First-principles data

Within r2SCAN, Ba2InGa7 (P-4m2) is found to have an ωp of 3.96 eV, a √⟨v_F²⟩ of 7.47 ×10⁵ m/s, an interconnect figure of merit ρλ of 25.6 ×10⁻¹⁶ Ω m², a ħω_p,min of 2.59 eV, a largest principal plasma frequency of 4.50 eV and a ρ × λ (best axis) of 20.7 ×10⁻¹⁶ Ω m². PdPt5Zn2 (Pbam) was studied in r2SCAN, where its ωp equals 5.28 eV, its √⟨v_F²⟩ equals 3.91 ×10⁵ m/s, its interconnect figure of merit ρλ equals 7.86 ×10⁻¹⁶ Ω m², its ħω_p,min equals 5.02 eV, its largest principal plasma frequency equals 5.46 eV and its ρ × λ (best axis) equals 7.51 ×10⁻¹⁶ Ω m². SmMnSi2 (Cmcm) was studied in r2SCAN, where its ωp equals 1.90 eV, its √⟨v_F²⟩ equals 2.98 ×10⁵ m/s, its interconnect figure of merit ρλ equals 43.3 ×10⁻¹⁶ Ω m², its ħω_p,min equals 1.61 eV, its largest principal plasma frequency equals 2.25 eV and its ρ × λ (best axis) equals 31.1 ×10⁻¹⁶ Ω m². Hf4Ir7Si6 (Im-3m) was studied in r2SCAN, where its ωp equals 2.41 eV, its √⟨v_F²⟩ equals 4.14 ×10⁵ m/s and its interconnect figure of merit ρλ equals 35.6 ×10⁻¹⁶ Ω m². Y3Rh2B2N3 (I4/mmm) was studied in r2SCAN, where its ωp equals 3.00 eV, its √⟨v_F²⟩ equals 3.97 ×10⁵ m/s, its interconnect figure of merit ρλ equals 27.2 ×10⁻¹⁶ Ω m², its ħω_p,min equals 2.67 eV, its largest principal plasma frequency equals 3.16 eV and its ρ × λ (best axis) equals 22.8 ×10⁻¹⁶ Ω m². Within r2SCAN+rVV10, K2PaUTe4 (P2/m) is found to have an ωp of 0.96 eV, a √⟨v_F²⟩ of 2.20 ×10⁵ m/s, an interconnect figure of merit ρλ of 122 ×10⁻¹⁶ Ω m², a ħω_p,min of 0.14 eV, a largest principal plasma frequency of 1.34 eV and a ρ × λ (best axis) of 65.8 ×10⁻¹⁶ Ω m². Within r2SCAN+rVV10, LaBi2Sb (P4/mmm) is found to have an ωp of 6.75 eV, a √⟨v_F²⟩ of 9.82 ×10⁵ m/s, an interconnect figure of merit ρλ of 11.1 ×10⁻¹⁶ Ω m², a ħω_p,min of 6.73 eV, a largest principal plasma frequency of 6.79 eV and a ρ × λ (best axis) of 10.9 ×10⁻¹⁶ Ω m². ScRh3As2 (C2/m) was studied in r2SCAN, where its ωp equals 2.06 eV, its √⟨v_F²⟩ equals 2.88 ×10⁵ m/s, its interconnect figure of merit ρλ equals 36.9 ×10⁻¹⁶ Ω m², its ħω_p,min equals 0.97 eV, its largest principal plasma frequency equals 2.43 eV and its ρ × λ (best axis) equals 25.7 ×10⁻¹⁶ Ω m². Within r2SCAN, Sc6SnSe5 (C2/m) is found to have an ωp of 3.98 eV, a √⟨v_F²⟩ of 5.01 ×10⁵ m/s, an interconnect figure of merit ρλ of 16.5 ×10⁻¹⁶ Ω m², a ħω_p,min of 3.80 eV, a largest principal plasma frequency of 4.23 eV and a ρ × λ (best axis) of 14.9 ×10⁻¹⁶ Ω m². Th2OsI2 (R-3m) was studied in r2SCAN+rVV10, where its ωp equals 1.77 eV, its √⟨v_F²⟩ equals 4.22 ×10⁵ m/s, its interconnect figure of merit ρλ equals 68.5 ×10⁻¹⁶ Ω m², its ħω_p,min equals 0.21 eV, its largest principal plasma frequency equals 2.17 eV and its ρ × λ (best axis) equals 45.9 ×10⁻¹⁶ Ω m². La2ScZnO (P4/mmm) was studied in r2SCAN, where its ωp equals 3.29 eV, its √⟨v_F²⟩ equals 3.41 ×10⁵ m/s, its interconnect figure of merit ρλ equals 16.7 ×10⁻¹⁶ Ω m², its ħω_p,min equals 3.11 eV, its largest principal plasma frequency equals 3.38 eV and its ρ × λ (best axis) equals 15.4 ×10⁻¹⁶ Ω m². Within r2SCAN, Y5In2Ge2 (Cmce) is found to have an ωp of 2.18 eV, a √⟨v_F²⟩ of 2.68 ×10⁵ m/s, an interconnect figure of merit ρλ of 31.2 ×10⁻¹⁶ Ω m², a ħω_p,min of 1.85 eV, a largest principal plasma frequency of 2.50 eV and a ρ × λ (best axis) of 26.8 ×10⁻¹⁶ Ω m².